CeMn3B2 (space group P6/mmm)
functional: DFT (r2SCAN)
remark: doubtful
density of states within about 0.2 eV of the Fermi energy: 0.709 states/eV per atom
spin polarization near the Fermi level: -58.44 %
max. atomic spin moment ms: 2.457 μB